According to r2SCAN, a neutral Al monovacancy (next to 1 As, 2 P and 1 Sb) in triclinic Al5As3PSb [P1] (30-site supercell) has an average nearest-neighbor outward relaxation at the defect site of -0.222 angstrom and a maximum host-atom displacement of 0.694 angstrom.